* BaLaZn$_{3}$In intermetallic in No. 156: r2SCAN+SOC formation energy per atom -0.42 eV/atom
* CuGeAsSe in No. 160: r2SCAN+rVV10 formation energy per atom -0.18 eV/atom
* Ti$_{3}$LiAl$_{2}$ intermetallic in No. 65, in the Ti$_{3}$ZnAl$_{2}$ lattice: r2SCAN mean distance to the closest neighbouring atom 2.781 Å, average of the 12 shortest interatomic distances from the Li site 2.816 Å
* Si3C in R3m, at 2.5 GPa: PBEsol mean density of states in a window of roughly ±0.2 eV centred on E$_{F}$ 0.229 states/eV per atom, ⟨v$_{F}$⟩ 8.442 10⁵ m/s, Drude ħω_p (rms average over x, y and z) 5.753 eV, unscreened plasma energy in the basal plane 5.976 eV, ω$_{p}$ ∥ c 5.278 eV, directionally averaged resistivity–mean free path product 13.36 10⁻¹⁶ Ω m²
* NiTiAl$_{2}$ intermetallic in No. 156: r2SCAN computed band gap 0.00 eV
* CaRh3GaGe in P-6m2: LDA mean density of states in a window of roughly ±0.2 eV centred on E$_{F}$ 0.475 states/eV per atom
* Ba2CaTa2O8 in R-3m: LDA (remark: doubtful: it includes the strain energy of another functional's geometry) Ba$_{3}$Ta$_{2}$O$_{8}$–Ca$_{3}$Ta$_{2}$O$_{8}$ mixing energy (R-3m endmembers as reference) 58.72 meV per atom
* Au$_{2}$Ni$_{3}$AgIn$_{2}$ intermetallic in No. 21: PBEsol formation energy per atom -0.04 eV/atom
* YMo$_{2}$Al$_{4}$ intermetallic in No. 139: TPSS cell volume per atom 17.2 Å³/atom
* PdAuIn intermetallic in No. 74: HSE06 bulk modulus B 99 GPa
* zirconium cadmium carbide (Zr$_{2}$CdC) in No. 194, in the Zr$_{2}$InC lattice: mBEEF mean density of states in a window of roughly ±0.2 eV centred on E$_{F}$ 0.664 states/eV per atom
* Zr3NbN4 in Pmm2: HSE06 (remark: doubtful: it includes the strain energy of another functional's geometry) formation energy per atom -1.64 eV/atom
* Na2CdGeSe4 in I-4: PBEsol static dielectric constant 9.8
* InAsO$_{4}$ in No. 65: r2SCAN mass density 6.364 g/cc, mean distance to the closest neighbouring atom 1.877 Å, lattice parameter along the a axis 6.434 Å, cell length b 6.820 Å, unit-cell parameter c 3.018 Å, average of the 6 shortest interatomic distances from the In site 2.129 Å
* NbWSe4 in Cm, on the lattice of NbWTe4: r2SCAN+rVV10 mean density of states in a window of roughly ±0.2 eV centred on E$_{F}$ 0.474 states/eV per atom
* barium oxide (BaO) in No. 194: HSE06 computed lowest direct band-gap energy E$_{dir}$ 3.458 eV [experimental value: BaO (NaCl type, Fm-3m): smallest direct gap = 3.98 eV (single crystal, 2 K, direct gap at X point)]